First-principles data

Within r2SCAN molecular dynamics, the recoil ejection of ZnF from the surface of wurtzite-phase ZnO (10-10), bare prior to replacing O with 2 F (0.7 per square nanometre) (kick along the outward surface normal applied to ZnF as a unit, bridging ligands included, 2 Zn-O, 1 Zn-F and 1 F-Zn surface bonds, Zn 1.36 Å beneath the topmost atom, 1.34 nm² supercell, T = 0 K) (remark: not checked against measurements) is found to have an estimated outward kinetic energy of the ejected ZnF after a recoil of 8.314 eV of 0.48 eV and an estimated outward kinetic energy of the ejected ZnF after a recoil of 9.067 eV of 1.29 eV.